Simulation summary

1. amorphous SiO₂ bearing 4.1 OH groups per square nanometer, surface O atom (bonded to H and Si, and to Mo of the adsorbate; donating an H bond to O; 0.9 Å below the adsorbate-free surface's top heavy atom) beside reacted Mo(NMe2)4 (turned into C8H25MoN4 (with H from the slab, on O)), coverage 0.69 per nm²: r2SCAN on r2SCAN+rVV10 geometries (remark: one small patch, and a learned potential made the glass; the surface is metastable, as it has a lower form; other products may be lower) ground-state q_Bader(O) -1.50 e, QTAIM charge of O in the presence of the core hole, including the hole's charge -0.92 e
2. hydroxylated monoclinic HfO2(-111), with 2.3 terminal OH and 2.3 bridging OH per nm², O atom (in C4H10O3P; bonded to P, and to Hf of the surface; one of 2 alike) of reacted BuPO3H2 (split into C4H10O3P (on Hf) and H (on O)), coverage 0.76 per nm²: r2SCAN on r2SCAN+rVV10 geometries (remark: other products may be lower) ground-state q_Bader(O) -1.49 e, QTAIM charge of O in the presence of the core hole, including the hole's charge -0.85 e, ΔN_Bader of the adsorbate (core-hole state minus ground state, overestimates charge transfer) 0.19, initial-state ΔBE(O 1s) range across like atoms (max − min) 0.23 eV
3. Al₂O₃ (amorphous, 7.2 surface F per nm²), surface O atom (bonded to Al, and to W of the adsorbate; level with the adsorbate-free surface's top heavy atom) beside intact adsorbed WF6, coverage 0.90 per nm²: r2SCAN on r2SCAN+rVV10 geometries (remark: one small patch, and a learned potential made the glass; the surface is metastable, as it has a lower form; a bond of the surface opens) ground-state q_Bader(O) -1.15 e